First-principles data

With HSE06+D4, we obtain for an isolated sheet of BiInTe3 (remark: doubtful) an electron affinity of 4.47 eV.